DFT results

Formula  Symmetry  System  Method  Remark  Calculated band gap Eg [eV]
Sr2SBr2  Ibam, orthorhombic  -  HSE06@PBE  -  3.99
L10 FePd  P4/mmm  spins ferromagnetic  vdW-DF-C09  -  0.00
WTiSi  P-62m, hexagonal  -  DFT-PBE  -  0.00
WSSe  -  2D form  DFT-PBEsol  -  1.70
SnPbBa2H8  P4mm, tetragonal  -  PBE+D3  doubtful: the gap is so narrow that the bands may be crossed or inverted  0.08
ordered Zr0.5Hf0.5O2  P-4m2, tetragonal  -  r2SCANh  -  5.68
NiRe5  Cmmm, orthorhombic  7.5 GPa  DFT-PBE  -  0.00
WSTe  P-6m2, hexagonal  -  LAK  -  0.00